crystal; symmetry; system; functional; remark; result
hexagonal zinc(II) sulfide; -; Na_Zn defect, 1 in every 18 substituted; r2SCAN+D3(BJ); doubtful; "net μ_spin per cell 0.248 μ_B; max. atomic spin moment m_s 0.028 μ_B"
Al2SnWO8; Cm; Bi_Sn defect, 1 in every 4 substituted; r2SCAN+D3(BJ)-ATM; -; "net μ_spin per cell 1 μ_B; max. atomic spin moment m_s 0.197 μ_B"
SnGe2Si13; P-42m; In_Ge defect (site 1 of 2), 1 in every 4 substituted; HSE06 hybrid DFT; doubtful; net μ_spin per cell 0.999 μ_B
CoP2O7; C2; Cl_O defect (site 1 of 4), 1 in every 21 substituted; GAM; -; "net μ_spin per cell 14 μ_B; max. atomic spin moment m_s 3.066 μ_B"